| Crystal | Symmetry | Functional | Result | observed |
|---|---|---|---|---|
| (001)-oriented WSi₁₂As₆ surface | P-1, triclinic | DFT (r2SCAN) | surface formation energy 0.03 J/m2 | - |
| AgInTe2 | I-42d | HSEsol | theoretical min. direct gap 0.96 eV; ρ 6.04 g/cm^3; ΔE vs. competing phases -51 meV per atom | smallest direct gap 1.12 eV (300 K, absorption), density 6.12 g/cm³ (chalcopyrite, X-ray) |
| technetium(IV) fluoride | I4/mmm, tetragonal | optB86b-vdW | ρ 4.66 g/cm^3; ΔE vs. competing phases 65 meV per atom | - |
| ordered VGe₀.₅Si₁.₅ | P4mm, tetragonal | DFT (r2SCAN) | average volume per atom 13.0 A^3/atom | - |
| YV(BO3)2 | R-3 | hybrid DFT (HSE06) | theoretical bandgap energy 3.35 eV | - |
| ilmenite-type LiTaO3 | R-3 | r2SCAN+U | shear modulus μ 40 GPa; elastic modulus 105 GPa | LiTaO3 (R3c): Young's modulus 200 GPa (approximate value); LiTaO3 (trigonal, R3c): shear modulus 92.02 GPa (298 K, Hill average of measured adiabatic single-crystal elastic constants) |
| TiNbTe₄ | P2/m, monoclinic | r2SCAN+rVV10 | magnetization M 0.00 μB/atom | - |
| Zn₄Se₅ | C2, monoclinic | r2SCAN+rVV10 | magnetization M 0.00 μB/atom | - |
| quartz-type boron orthophosphate | P3₁21, trigonal | r2SCAN+rVV10 | shear modulus μ 90 GPa; elastic modulus 208 GPa | - |
| Ge₄NbWN₈ | Pmma, orthorhombic | DFT (r2SCAN) | E_form -0.41 eV per atom | - |
| (100)-oriented ScIr₂Al surface | Fm-3m, cubic | DFT (PBEsol) | work function φ 4.20 eV | - |
| Al₈SiSb₆Te | F-43m, cubic | DFT (r2SCAN) | compression modulus 56 GPa | - |